First-principles data

Calculations on Y₆ZnSe₅ [C2/m] with r2SCAN yield a lattice constant a of 7.106 Å, a lattice constant b of 12.28 Å, a lattice constant c of 7.088 Å, a density of 5.657 g/cm³, a mean distance to the nearest neighbour of 2.840 Å and a β of the conventional cell of 109.4 °. Calculations on the (10-10) surface of InGeO3 [P-31m] (13.9 Å film) with HSE06 yield a surface energy of 1.06 J/m². Calculations on the (110) face of CsAgS₃ [C2/c] (film thickness 10.3 Å) with HSE06 (remark: doubtful: a label or description may not fit the structure that was computed) yield a calculated smallest direct gap of 2.585 eV. With PBEsol, we obtain for the (11-20) surface of HgGe2S2 [R-3m] (5.4 Å film) an electron affinity of 4.16 eV. With r2SCAN, we obtain for the (001) face of TiAl₁₂ [Im3̄] (film thickness 3.8 Å) a mean distance to the nearest neighbour of 2.692 Å, a distance between the film's outermost nuclei of 2.723 Å and a shortest distance between two atoms of 2.674 Å. With r2SCAN, we obtain for Co substituting for Sn in alpha-SnS [Pnma] (1 in 16) a substitution energy of 1.01 eV. Calculations on Co_{Zn} in ilmenite-type zinc metatitanate (1 of 8 replaced) with PBEsol+U yield a net spin moment of the cell of 3 μB and a largest spin moment on one atom of 2.647 μB. Calculations on neutral Ni_{Pt} (site 3 of 3) in Sr₂Pt₄NiGe₃ [P4̄m2] (cell size N_atoms = 30) with PBEsol yield a density of states within about 0.4 eV of the Fermi level of 0.708 states/eV per atom. Calculations on AgAlSeSO8 [Cm] with r2SCAN yield a volume of 12.5 Å³ per atom. Calculations on the (010) face of BaO₃ [Aea2] (film thickness 14.3 Å) with r2SCAN yield an ionization potential of 4.65 eV. Calculations on Se_{O} (site 1 of 2) in 9R-barium ruthenate (1 of 18 replaced) with MACE-MPA-0 (machine-learned potential) yield a substitution energy of 3.42 eV. Calculations on a (010)-oriented film of WIrCo₂ (approximately 9 Å in thickness, {10-10}-oriented in the parent hexagonal frame, nickel in place of the outermost iridium) with PBEsol yield a density of states within about 0.2 eV of the Fermi level of 0.994 states/eV per atom, a spin polarisation near the Fermi level of -10.60 % and a largest spin moment on one atom of 0.588 μB. Calculations on the (101) surface of BaIn2Te4 [P4/nbm] (13.6 Å film) with vdW-DF3-opt2 (remark: doubtful: it includes the strain energy of another functional's geometry) yield a surface energy of 0.50 J/m². With MACE-MPA-0 (machine-learned potential), we obtain for TaMoRu₂Ni₂Si₆ [Cm] an energy of formation of -0.26 eV per atom. With PET-MAD-S 1.6 (machine-learned potential), we obtain for neutral Seᵢ in Y₄GeBiSe₂ [P2/m] (supercell size: 32 atoms, reference: pure elements) a defect formation energy of 0.51 eV. With r2SCAN, we obtain for a neutral Ge interstitial in Sr2GeO4 [I4/mmm] (35-atom cell, from the pure elements) (remark: doubtful: it includes the strain energy of another functional's geometry) a defect formation energy of 6.73 eV. With PBEsol+D3(BJ), we obtain for a nanosheet of tin(IV) selenide (SnSe₂) [R3̄m] (2-layer) an electron affinity of 5.23 eV. In experiments on SnSe2 (P-3m1), the electron affinity is 5.18 eV (n-type). With PBEsol, we obtain for Mg2Pt3Al [Cmmm] a calculated band gap of 0.00 eV. With PBEsol+DMFT, we obtain for Ti2RhC [R-3m] a largest lasting moment of a d shell in the paramagnet of 0.097 μB, a largest instantaneous moment of a d shell of 1.538 μB and a mass enhancement of the quasiparticles of 1.140. With PBEsol, we obtain for the (100) surface of SrSiAs2O8 [C2/m] (3.9 Å film) an ionization potential of 6.15 eV. Calculations on the (100) surface of MoCoP [Pnma] (8.6 Å film) with HISS yield a density of states within about 0.2 eV of the Fermi level of 0.427 states/eV per atom. Calculations on RbInBr₂ [C2/c] with MACE-MPA-0 (machine-learned potential) (remark: doubtful: it relaxed to a cell whose proportions differ from the given one's by over 8%) yield an elastic Debye temperature of 105.4 K. With vdW-DF2, we obtain for neutral V_{Ta} in Ti₈Ta₂C₅ [P1̄] (cell size N_atoms = 30) a density of states within about 0.4 eV of the Fermi level of 0.670 states/eV per atom. Calculations on Ga_{Si} in Rh₂AgSi [P4/mmm] (1 of 8 replaced) with SOGGA11 yield a density of states within about 0.4 eV of the Fermi level of 0.516 states/eV per atom. Calculations on neutral V_{Sb} (site 5 of 6) in Ga₇AlAs₂Sb₆ [Pm] (supercell size: 32 atoms, reference: pure elements) with PET-OMat-S (machine-learned potential) yield a defect formation energy of 2.36 eV. With PBEsol, we obtain for neutral Co_{Au} in Sc₅Co₂Au [Fmmm] (supercell size: 32 atoms, reference: pure elements) a defect formation energy of 1.54 eV. Calculations on a nanosheet of Hf₃S₃Se₂Te [R3] (2-layer) with rVV10 (remark: doubtful) yield an electron affinity of 4.99 eV. Calculations on the (110) face of TiVO₄ [Pmc2₁] (film thickness 10.4 Å) with HSE06 yield a mean distance to the nearest neighbour of 1.765 Å, a distance between the film's outermost nuclei of 8.969 Å and a shortest distance between two atoms of 1.655 Å. Calculations on Tl₃In₂I₅ [C2/m] with r2SCAN yield a lattice constant a of 16.48 Å, a lattice constant b of 4.969 Å and a lattice constant c of 12.15 Å. Calculations on the (101̄0) face of Hf₂Mn₃Ga [P6₃/mmc] (film thickness 4.2 Å) with SevenNet-l3i5 (machine-learned potential) yield a surface energy of 2.03 J/m². With PBEsol, we obtain for CaRhAl11 [P-1] a density of states within about 0.4 eV of the Fermi level of 0.375 states/eV per atom. Calculations on Ti_{Nb} in K₂TaNbO₆ [Cm] (1 of 4 replaced) with HSE06 yield a calculated widest gap near the Fermi level of 3.221 eV, a calculated gap between filled and empty levels of 0.000 eV and a largest spin moment on one atom of 0.102 μB. When undoped KTa0.5Nb0.5O3 (alloy) is measured, the band gap is 3.6 eV.